Computed values

inverse Heusler AlCoFe₂, double counting: fixed, bands: r2scan, kelvin: 600 | r2SCAN+DMFT at 600 K with a fixed double counting, paramagnetic | energy gap from paramagnetic DMFT: 0.0 eV | maximum persistent local moment μ_loc (one Cartesian component, paramagnetic DMFT): 2.35 μ_B | maximum instantaneous local moment along a single axis (DMFT): 2.64 μ_B
Nb2B3 (Cmcm) | ab initio molecular dynamics (r2SCAN, at a learned potential's melting point) (remark: with its light atoms made heavier) | average atomic diffusion coefficient in the melt at the calculated melting point (AIMD): 7.8 10⁻⁵ cm²/s
CsMnSe₃Y (Cmcm, No. 63) | DFT-r2SCAN | bulk elastic modulus: 25 GPa
La₂N₃Ti (Immm, No. 71) | DFT-r2SCAN | volume: 15.8 Å3/atom
Li₃O₆SbZn₂(110) (C2/m, No. 12) | DFT-r2SCAN | specific surface energy: 0.98 J/m2
Cl₂Hg₃Se₂ (I2₁3, No. 199) | r2SCAN+rVV10 | bulk elastic modulus: 28 GPa
Ga₂MgNi₃ (P6₃/mmc, No. 194) | DFT-r2SCAN | theoretical density: 7.29 g/cm^3 | energy relative to competing phases: 6 meV/atom | cohesive energy of the solid: 3.92 eV/atom | density of states at the Fermi level: 0.34 per eV per atom
V2S3 (P21/m) | DFT-r2SCAN | theoretical density: 3.81 g/cm^3 | energy relative to competing phases: 18 meV/atom | cohesive energy of the solid: 4.86 eV/atom; vs measured: V2S3 (monoclinic): density 4.7 g/cm³
ZnCr2F12 (P-1) | r2SCAN+rVV10 (remark: the magnetic order is undecided) | magnetic moment per atom: 0.13 μB per atom
B₃BeTa₃ (Imm2, No. 44) | DFT-r2SCAN | theoretical density: 13.02 g/cm^3 | energy relative to competing phases: 20 meV/atom | cohesive energy of the solid: 7.40 eV/atom | density of states at the Fermi level: 0.14 per eV per atom
Cu2Ga2Te3S (C2), (110) surface | r2SCAN+rVV10 | specific surface energy: 0.53 J/m2
AgInI4 (I-4), (213) surface | r2SCAN+rVV10 | specific surface energy: 0.21 J/m2